Calculated properties

Q: What does r2SCAN0 give for Sc5Lu5CaSiO18 (space group #7)?
A: The formation energy is -3.74 eV atom⁻¹.

Task: estimate the HSEsol result for Zn4Cd11AgTe15F (space group #8).
Answer: calculated smallest valence-to-conduction band separation at the same k-point 1.39 eV, crystal density 5.70 g cm⁻³ and energy above the convex hull of competing phases 57 meV/atom

Q: What does r2SCAN+rVV10 give for InPt2Cs2 (space group #12)?
A: The crystal density is 5.78 g cm⁻³ and the cohesive energy Ec is 3.48 eV atom⁻¹.

Q: What does r2SCAN+U give for RhCrO3 (space group #148)?
A: The maximum atomic magnetic moment μ_max is 2.40 Bohr magnetons, the saturation magnetisation μ_0M_s is 0.00 T and the energy advantage of parallel spin alignment over the best alternative arrangement is -18 meV per magnetic atom.

Task: estimate the r2SCAN+rVV10 result for the (110) face of BeGeTeO6 (space group #102) (remark: about 0.7 eV more on a face of like energy).
Answer: E_vac − E_VBM (semilocal DFT) 8.04 eV and EA (semi-local DFT) 5.63 eV

Q: What does DFT (r2SCAN) give for NiSnB2O6 (space group #148)?
A: The modulus of elasticity in shear is 92 GPa and the elastic modulus (E) is 236 GPa.

Q: What does hybrid DFT (HSE06) give for SmBO3 (space group #15) (remark: 4f levels left out)?
A: The calculated energy gap is 6.52 eV.

Q: What does r2SCAN+rVV10 give for the (110) face of BiCsTe2 (space group #15)?
A: The surface energy σ is 0.15 J m⁻².

Task: estimate the DFT (r2SCAN) result for HfSm2N3 (space group #164) (remark: 4f moments left out).
Answer: net magnetic moment μ 0.00 μ_B/atom

Q: What does DFT (r2SCAN) give for Cu5La6Sb8 (space group #17)?
A: The formation energy is -0.98 eV atom⁻¹.

Q: What does DFT (r2SCAN) give for Na4SiO4 (space group #114)?
A: The crystal density is 2.78 g cm⁻³, the energy above the convex hull of competing phases is 50 meV/atom and the cohesive energy Ec is 4.49 eV atom⁻¹.
In experiments on Na4SiO4 (hexagonal), the density is 2.5 g/cm³.

Task: estimate the r2SCAN+rVV10 result for a neutral Se vacancy in alpha-GeSe (space group Pnma).
Answer: total magnetic moment difference (cell with one vacancy minus perfect cell) 0.00 Bohr magnetons

Q: What does DFT (r2SCAN) give for the (11-21) face of Mo3VHfScC6 (space group #188)?
A: The surface energy σ is 2.62 J m⁻².

Q: What does r2SCAN+rVV10 give for BeZnTe2 (space group #122)?
A: The modulus of elasticity in shear is 33 GPa and the elastic modulus (E) is 83 GPa.

Q: What does r2SCAN0 give for BaCa7Te8F48 (space group I4mm)?
A: The formation energy is -2.92 eV atom⁻¹.

Task: estimate the r2SCAN+rVV10 result for the (10-1) face of IrKTe3 (space group #11).
Answer: surface energy σ 0.38 J m⁻²

Q: What does r2SCAN+rVV10 give for CdCaTe2 (space group #166)?
A: The crystal density is 5.65 g cm⁻³, the energy above the convex hull of competing phases is 107 meV/atom and the cohesive energy Ec is 3.24 eV atom⁻¹.

Task: estimate the DFT (r2SCAN) result for the (11-2) face of GaNbTi3Ge7 (space group #5).
Answer: surface energy σ 1.42 J m⁻²

Task: estimate the DFT (r2SCAN) result for the (10-14) face of WTa3In3RbO12 (space group #166) (remark: perhaps lowered by a distortion).
Answer: surface energy σ 1.02 J m⁻²

Q: What does DFT (r2SCAN) give for Mn4Y3CaSrNaK2O16 (space group #2)?
A: The K0 is 118 GPa.

Task: estimate the hybrid DFT (HSE06) result for TaZnLaSrO6 (space group #7).
Answer: net magnetic moment μ 0.00 μ_B/atom

Task: estimate the G₀W₀@HSE06 result for LiSiB (space group #216) (start: HSE06).
Answer: lowest direct QP gap from one-shot GW starting from HSE06 3.35 eV and minimum direct gap minus fundamental gap (G0W0 on HSE06) 2.44 eV

Q: What does r2SCAN+D4 give for Ta3S (space group #129)?
A: The modulus of elasticity in shear is 63 GPa and the elastic modulus (E) is 155 GPa.

Q: What does SCAN give for chalcopyrite CdSiAs2 (space group #122)?
A: The net magnetic moment μ is 0.00 μ_B/atom.